| Compound | Symmetry | Case | Functional | Remark | Result |
|---|---|---|---|---|---|
| Al₄PN₃ | P4̄3m, cubic | - | PBE | - | frequency of the lowest Γ-point optical mode (negative values denote imaginary frequencies) 238.4 1/cm |
| Ta₂Co | Fm3̄m, cubic | - | EAM (force field) | - | frequency of the lowest Γ-point optical mode (negative values denote imaginary frequencies) 130.3 1/cm |
| Te2SiO6 | P21/c | - | SevenNet-l3i5 (machine-learned potential) | - | frequency of the lowest Γ-point optical mode (negative values denote imaginary frequencies) 59.21 1/cm |
| Nb₄CAs₃ | P3m1, trigonal | - | PET-MAD-S 1.6 (machine-learned potential) | - | frequency of the lowest Γ-point optical mode (negative values denote imaginary frequencies) 48.96 1/cm |
| CdHgSeTe | R3m, rhombohedral | - | PBEsol | - | frequency of the lowest Γ-point optical mode (negative values denote imaginary frequencies) 24.85 1/cm |
| AlAgO₂ | Pna2₁, orthorhombic | +2.4% biaxial strain in the (010) plane | PBEsol | - | frequency of the lowest Γ-point optical mode (negative values denote imaginary frequencies) 45.18 1/cm |
| SnWSi | Cm, monoclinic | - | PET-OMAD-S (machine-learned potential) | - | frequency of the lowest Γ-point optical mode (negative values denote imaginary frequencies) 75.17 1/cm |
| SiGe | Pmma, orthorhombic | -1% biaxial strain in the (010) plane | PET-OMAD-S (machine-learned potential) | - | frequency of the lowest Γ-point optical mode (negative values denote imaginary frequencies) 90.72 1/cm |
| wurtzite AlN | - | +0.8% uniaxial strain along [0001] | PET-OMat-S (machine-learned potential) | - | frequency of the lowest Γ-point optical mode (negative values denote imaginary frequencies) 233.4 1/cm |
| K2CdSe2O6 | R-3m | - | LDA | - | frequency of the lowest Γ-point optical mode (negative values denote imaginary frequencies) -60.24 1/cm; mean clamped-ion dielectric constant 3.336; polarization-averaged long-wavelength refractive index 1.826; birefringence (n_e − n_o) -0.204 |
| Pt₆FeMn | P4/mmm, tetragonal | - | MACE-MPA-0 (machine-learned potential) | - | frequency of the lowest Γ-point optical mode (negative values denote imaginary frequencies) 79.19 1/cm |
| AlInScN₃ | Cm, monoclinic | - | PET-MAD-S 1.6+D3(BJ) (machine-learned potential) | - | frequency of the lowest Γ-point optical mode (negative values denote imaginary frequencies) 40.18 1/cm |
| IrPtNi2Si4 | Pm | - | SevenNet-0 (machine-learned potential) | - | frequency of the lowest Γ-point optical mode (negative values denote imaginary frequencies) 74.91 1/cm |
| WTa | Cmmm, orthorhombic | - | PBE | - | frequency of the lowest Γ-point optical mode (negative values denote imaginary frequencies) 137.2 1/cm |
| CdMg₃O₄ | Pm3̄m, cubic | +2% biaxial strain in the (001) plane | PBEsol | - | frequency of the lowest Γ-point optical mode (negative values denote imaginary frequencies) 125.2 1/cm; mean clamped-ion dielectric constant 4.009; polarization-averaged long-wavelength refractive index 2.002; birefringence (n_e − n_o) -0.015 |
| MoCoSi4 | P4/mmm | - | SevenNet-l3i5 (machine-learned potential) | - | frequency of the lowest Γ-point optical mode (negative values denote imaginary frequencies) 173.5 1/cm |
| Ta2CS | R-3m | -3.6% biaxial strain in the (10-10) plane | PET-OMAD-S (machine-learned potential) | - | frequency of the lowest Γ-point optical mode (negative values denote imaginary frequencies) 145.8 1/cm |
| Ga₂MgGeN₄ | Pmm2, orthorhombic | - | PBEsol+D3 | - | frequency of the lowest Γ-point optical mode (negative values denote imaginary frequencies) 132.1 1/cm |
| GeC₃O₈ | C2, monoclinic | - | MACE-MPA-0+D3(BJ) (machine-learned potential) | - | frequency of the lowest Γ-point optical mode (negative values denote imaginary frequencies) 114.2 1/cm |
| CdHgS2 | R3m | +0.5% uniaxial strain along [11-20] | WC | - | frequency of the lowest Γ-point optical mode (negative values denote imaginary frequencies) 31.83 1/cm |
| rutile TiO₂ | P4₂/mnm, tetragonal | -3% biaxial strain in the (100) plane | PBE | doubtful | frequency of the lowest Γ-point optical mode (negative values denote imaginary frequencies) 37.09 1/cm |
| BN | Fmm2 | -3% uniaxial strain along [010], other dimensions held | GFN1-xTB (tight binding) | - | frequency of the lowest Γ-point optical mode (negative values denote imaginary frequencies) 633.2 1/cm |
| SnCd₂GeO₆ | R3, rhombohedral | - | SevenNet-l3i5+D3(BJ) (machine-learned potential) | - | frequency of the lowest Γ-point optical mode (negative values denote imaginary frequencies) 68.82 1/cm |
| InBP₂ | P4̄m2, tetragonal | +1% biaxial strain in the (001) plane | PBE+D4 | - | frequency of the lowest Γ-point optical mode (negative values denote imaginary frequencies) 109.8 1/cm |